{"compound": "Mg2SiB2", "space_group": "P-6m2", "method": "DFT-r2SCAN", "width of the hyperbolic range of photon energy [eV]": 0.36, "chroma C*": 13, "lightness L*": 85, "redness a*": 2, "yellowness b*": 13, "least plasma energy over polarisations [eV]": 2.98}
{"compound": "Sr2C3", "space_group": "I-43d", "method": "DFT-r2SCAN", "width of the hyperbolic range of photon energy [eV]": 0.00, "chroma C*": 79, "lightness L*": 61, "redness a*": 50, "yellowness b*": 61, "share of sunlight that a flat surface absorbs [%]": 59}
{"compound": "CsBa5Ta4Nb2O18", "space_group": "P-6m2", "method": "DFT-r2SCAN", "width of the hyperbolic range of photon energy [eV]": 0.22, "chroma C*": 17, "lightness L*": 39, "redness a*": 16, "yellowness b*": 6, "least plasma energy over polarisations [eV]": 0.46}
{"compound": "W", "space_group": "Im-3m", "method": "DFT-r2SCAN", "width of the hyperbolic range of photon energy [eV]": 0.00, "chroma C*": 3, "lightness L*": 79, "redness a*": -2, "yellowness b*": 3, "least plasma energy over polarisations [eV]": 7.52}
{"compound": "Ta2As", "space_group": "P4/nmm", "method": "r2SCAN+rVV10", "width of the hyperbolic range of photon energy [eV]": 0.00, "chroma C*": 2, "lightness L*": 77, "redness a*": -2, "yellowness b*": 1, "least plasma energy over polarisations [eV]": 3.45}
{"compound": "Cu3Ge15O26", "space_group": "Cm", "method": "DFT-r2SCAN", "width of the hyperbolic range of photon energy [eV]": 0.34, "chroma C*": 11, "lightness L*": 51, "redness a*": 0.00, "yellowness b*": 11, "least plasma energy over polarisations [eV]": 0.62}
{"compound": "Ni2RhIr2", "space_group": "C2/m", "method": "r2SCAN+rVV10", "width of the hyperbolic range of photon energy [eV]": 0.00, "chroma C*": 2, "lightness L*": 90, "redness a*": -1, "yellowness b*": 2, "least plasma energy over polarisations [eV]": 4.16}
{"compound": "YIrO5", "space_group": "C2/c", "method": "DFT-r2SCAN", "width of the hyperbolic range of photon energy [eV]": 0.58, "chroma C*": 15, "lightness L*": 65, "redness a*": -5, "yellowness b*": 15, "least plasma energy over polarisations [eV]": 1.14}
{"compound": "Ta2Zn3Al14Si", "space_group": "R-3m", "method": "DFT-r2SCAN", "width of the hyperbolic range of photon energy [eV]": 0.00, "chroma C*": 0.0, "lightness L*": 87, "redness a*": 0.00, "yellowness b*": 0.0, "least plasma energy over polarisations [eV]": 4.36}
{"compound": "Pt2S3", "space_group": "R-3m", "method": "r2SCAN+rVV10", "width of the hyperbolic range of photon energy [eV]": 0.13, "chroma C*": 2, "lightness L*": 76, "redness a*": -2, "yellowness b*": 0.0, "least plasma energy over polarisations [eV]": 0.64}
{"compound": "Hf3Se4", "space_group": "P63/mmc", "method": "r2SCAN+rVV10", "width of the hyperbolic range of photon energy [eV]": 0.03, "chroma C*": 10, "lightness L*": 65, "redness a*": -2, "yellowness b*": -9, "least plasma energy over polarisations [eV]": 1.43}
{"compound": "Ba2Bi3", "space_group": "I-43d", "method": "DFT-r2SCAN", "width of the hyperbolic range of photon energy [eV]": 0.00, "chroma C*": 5, "lightness L*": 63, "redness a*": 5, "yellowness b*": 1, "least plasma energy over polarisations [eV]": 1.42}
{"compound": "WO2", "space_group": "Pbcn", "method": "r2SCAN+rVV10", "width of the hyperbolic range of photon energy [eV]": 0.00, "chroma C*": 9, "lightness L*": 57, "redness a*": 7, "yellowness b*": -6, "share of sunlight that a flat surface absorbs [%]": 65}
{"compound": "Li2MgGa", "space_group": "R-3m", "method": "DFT-r2SCAN", "width of the hyperbolic range of photon energy [eV]": 0.00, "chroma C*": 11, "lightness L*": 76, "redness a*": 0.00, "yellowness b*": -11, "least plasma energy over polarisations [eV]": 5.61}
{"compound": "SrMg3Ag2", "space_group": "P6/mmm", "method": "DFT-r2SCAN", "width of the hyperbolic range of photon energy [eV]": 0.00, "chroma C*": 5, "lightness L*": 90, "redness a*": -1, "yellowness b*": 5, "least plasma energy over polarisations [eV]": 5.24}
{"compound": "MgBi2O", "space_group": "Pmna", "method": "DFT-r2SCAN", "width of the hyperbolic range of photon energy [eV]": 0.12, "chroma C*": 1, "lightness L*": 96, "redness a*": -1, "yellowness b*": 0.0, "least plasma energy over polarisations [eV]": 0.04}
{"compound": "Mg3Zr9C2N10", "space_group": "P31m", "method": "DFT-r2SCAN", "width of the hyperbolic range of photon energy [eV]": 0.29, "chroma C*": 7, "lightness L*": 59, "redness a*": 1, "yellowness b*": -7, "least plasma energy over polarisations [eV]": 1.13}
{"compound": "Cu4ZnGa4Al3", "space_group": "P-43m", "method": "DFT-r2SCAN", "width of the hyperbolic range of photon energy [eV]": 0.00, "chroma C*": 18, "lightness L*": 75, "redness a*": 11, "yellowness b*": -15, "least plasma energy over polarisations [eV]": 7.93}
{"compound": "Zr3Nb2", "space_group": "R-3m", "method": "DFT-r2SCAN", "width of the hyperbolic range of photon energy [eV]": 0.00, "chroma C*": 2, "lightness L*": 77, "redness a*": 2, "yellowness b*": -1, "least plasma energy over polarisations [eV]": 3.97}
{"compound": "TaAs", "space_group": "P-6m2", "method": "DFT-r2SCAN", "width of the hyperbolic range of photon energy [eV]": 0.00, "chroma C*": 4, "lightness L*": 75, "redness a*": 0.00, "yellowness b*": 4, "least plasma energy over polarisations [eV]": 1.68}
{"compound": "ZrTaC2", "space_group": "R-3m", "method": "DFT-r2SCAN", "width of the hyperbolic range of photon energy [eV]": 0.00, "chroma C*": 11, "lightness L*": 58, "redness a*": 4, "yellowness b*": -10, "least plasma energy over polarisations [eV]": 6.08}
{"compound": "Tl6Se3I", "space_group": "P21/m", "method": "r2SCAN+rVV10", "width of the hyperbolic range of photon energy [eV]": 0.18, "chroma C*": 3, "lightness L*": 65, "redness a*": 0.00, "yellowness b*": -3, "least plasma energy over polarisations [eV]": 0.97}
{"compound": "Cs2Au", "space_group": "I4/mmm", "method": "DFT-r2SCAN", "width of the hyperbolic range of photon energy [eV]": 0.00, "chroma C*": 35, "lightness L*": 26, "redness a*": 32, "yellowness b*": -14, "least plasma energy over polarisations [eV]": 1.78}
{"compound": "Hf3C2N", "space_group": "P-3m1", "method": "DFT-r2SCAN", "width of the hyperbolic range of photon energy [eV]": 0.00, "chroma C*": 5, "lightness L*": 57, "redness a*": 5, "yellowness b*": -2, "least plasma energy over polarisations [eV]": 4.25}
{"compound": "Bi3TiO7", "space_group": "C2221", "method": "DFT-r2SCAN", "width of the hyperbolic range of photon energy [eV]": 0.10, "chroma C*": 6, "lightness L*": 50, "redness a*": 1, "yellowness b*": -6, "least plasma energy over polarisations [eV]": 1.20}
{"compound": "B1 LaTe", "method": "DFT-r2SCAN", "width of the hyperbolic range of photon energy [eV]": 0.00, "chroma C*": 28, "lightness L*": 54, "redness a*": 15, "yellowness b*": 24, "least plasma energy over polarisations [eV]": 4.95}
{"compound": "Li4YMg12Al12", "space_group": "I-43m", "method": "DFT-r2SCAN", "width of the hyperbolic range of photon energy [eV]": 0.00, "chroma C*": 1, "lightness L*": 89, "redness a*": 1, "yellowness b*": -1, "least plasma energy over polarisations [eV]": 3.73}
{"compound": "VRuRh6Ir", "space_group": "Cmmm", "method": "DFT-r2SCAN", "width of the hyperbolic range of photon energy [eV]": 0.00, "chroma C*": 1, "lightness L*": 90, "redness a*": 0.00, "yellowness b*": 1, "least plasma energy over polarisations [eV]": 4.06}
{"compound": "Li3BC2", "space_group": "P-3m1", "method": "DFT-r2SCAN", "width of the hyperbolic range of photon energy [eV]": 0.94, "chroma C*": 32, "lightness L*": 80, "redness a*": -11, "yellowness b*": 30, "least plasma energy over polarisations [eV]": 2.17}
{"compound": "PbBi6S4", "space_group": "R-3m", "method": "DFT-r2SCAN", "width of the hyperbolic range of photon energy [eV]": 0.00, "chroma C*": 4, "lightness L*": 73, "redness a*": -1, "yellowness b*": -4, "share of sunlight that a flat surface absorbs [%]": 56}
{"compound": "WAlC2", "space_group": "P63/mmc", "method": "DFT-r2SCAN", "width of the hyperbolic range of photon energy [eV]": 0.00, "chroma C*": 7, "lightness L*": 57, "redness a*": 4, "yellowness b*": -6, "least plasma energy over polarisations [eV]": 4.23}
{"compound": "Ru2HfGa", "space_group": "Fm-3m", "method": "DFT-r2SCAN", "width of the hyperbolic range of photon energy [eV]": 0.00, "chroma C*": 17, "lightness L*": 76, "redness a*": -10, "yellowness b*": 14, "least plasma energy over polarisations [eV]": 4.60}